{"formula": "zinc(II) oxide (ZnO)", "sg": "F4̄3m", "xc": "PBE", "computed band gap [eV]": 0.6, "lab value": "band gap = 3.27 eV (zinc blende)"}